DFT results

CeZnGe (P63/mmc) | DFT-r2SCAN | cerium 5d density of states at the Fermi energy per eV per cerium atom: 0.35 | cerium 4f density of states at the Fermi energy per eV per cerium atom: 0.36 | zinc 3d density of states at the Fermi energy per eV per zinc atom: 0.006 | germanium 4s density of states at the Fermi energy per eV per germanium atom: 0.003 | germanium 4p density of states at the Fermi energy per eV per germanium atom: 0.056
cubic magnesium nickel ruthenium germanide (MgNiRuGe) (F-43m, No. 216) | DFT-r2SCAN | K_0: 171 GPa